First-principles data

Q: What does rev-vdW-DF2 give for an ordered monolayer of the carboxylic acid C12H22O2 (R-COOH → RCOO* + ½ H2, R = undec-10-enyl) on clean Cu(111) (3.64 molecules per square nanometre, with 1 in the computational cell) (remark: not checked against measurements)?
A: The reaction energy per molecule (from the uncoated surface and the gas, negative if favourable) is -1.42 eV, the reaction energy per area (from the uncoated surface and the gas, negative if favourable) is -5.2 eV/nm² and the work function of the uncoated surface is 5.07 eV.